First-principles data

LiIrP2 [P6_3/mmc] by HSEsol -> computed band gap 0.27 eV
BaFe4O7 [C2/c] by r²SCAN+U -> computed band gap 3.17 eV
Cu3InO3 [R-3c] by DFT-r2SCAN -> formation energy -0.80 eV/atom
FeO [P42/mmc] by r²SCAN+U -> magnetic moment 0.00 μB/atom
Al2MoO5 [P2_1/c] by DFT-r2SCAN -> density 5.07 g/cm³, energy above competing phases 37 meV/atom, cohesive energy 6.20 eV/atom, states at Fermi level 0.05 per eV per atom
CuBiSb2 [P-3] by r²SCAN+rVV10 -> density 7.87 g/cm³, energy above competing phases 34 meV/atom, cohesive energy 3.04 eV/atom, states at Fermi level 0.15 per eV per atom
A15 Nb3Os by DFT-r2SCAN -> energy given off on taking up H2 0.49 eV per molecule, mass that the first step takes up as H2 0.86 %
ZnGa2Se4 (001) surface [P2_1/m] by r²SCAN+rVV10 -> surface energy 0.13 J/m2
BeAlO(PO4) [Pnma] by DFT-r2SCAN -> formation energy -2.86 eV/atom
ZnNiFeGaO5 [P3m1] by r²SCAN+U -> largest atomic moment 3.68 μB, magnetisation 0.24 T, lead of parallel spins over the best other order -147 meV per magnetic atom
W4Fe2Ge [I4/mmm] by DFT-r2SCAN -> density 14.95 g/cm³, energy above competing phases 62 meV/atom, states at Fermi level 0.41 per eV per atom
Sc3ZrIr4BiSb3 [P-43m] by DFT-r2SCAN -> volume 21.4 Å³/atom
Ti3NbP5 [C2/m] by r²SCAN+rVV10 -> volume 16.8 Å³/atom
RhCuZn2 [Fm-3m], (110) surface by DFT-r2SCAN -> surface energy 1.46 J/m2
V2Mo2C3 [C2/m] by PBEsol+DMFT at 600 K with a fixed double counting -> magnetic ions' share of the states at the poorer edge of the gap by DMFT, taken as 0 if there is no gap or a wide band sets it 0.00 %
GdV [C2/m] by DFT-r2SCAN -> volume 24.3 Å³/atom